How well do first-principles methods describe CeHg3 (P63/mmc)?

Lattice constant a. Calculations give 6.684 Å with DFT-PBEsol. Measurements give 6.755 Å (Ni3Sn type) and 6.76 Å (Mg3Cd type).

Lattice constant c. Calculations give 4.922 Å with DFT-PBEsol. Measurements give 4.957 Å (Ni3Sn type) and 4.941 Å (Mg3Cd type).